Calculated properties

With r²SCAN+D3(BJ), we obtain for a neutral H interstitial in W2TiMoS8 (Pmm2) (24-atom cell) a largest atomic shift in the host crystal of 0.044 Å.
With r²SCAN, we obtain for the neutral Ba self-interstitial in Ba1 Ga4 Pd3 (P4/mmm, No. 123) (calculated in a cell of 32 atoms) a largest atomic shift in the host crystal of 0.323 Å.